{"formula": "Bi₂Th₂AsSe", "sg": "P4mm", "xc": "DFT-PBEsol", "net spin moment [Bohr magnetons per atom]": 0.00}
{"formula": "PtPdLi₂H₂", "sg": "P4/mmm", "xc": "vdW-DF-cx", "net spin moment [Bohr magnetons per atom]": 0.00}
{"formula": "CuPS", "sg": "C2221", "xc": "DFT (r2SCAN)", "net spin moment [Bohr magnetons per atom]": 0.00}
{"formula": "NaCaBe4As4", "sg": "Cmmm", "xc": "r²SCAN+rVV10", "net spin moment [Bohr magnetons per atom]": 0.00}